DFT results

According to DFT-HSE06, C on Se's site beside a vacancy of Se across the layer in free-standing monolayer 2H-MoSe2 (remark: not checked against measurements) has a formation energy when neutral (from graphite and solid Se) of 4.95 eV. According to DFT-HSE06, interstitial Si inside the layer in free-standing monolayer WSi2N4 (remark: the same atoms are lower as another defect; not checked against measurements) has a formation energy when neutral (from diamond-structure Si) of 8.83 eV.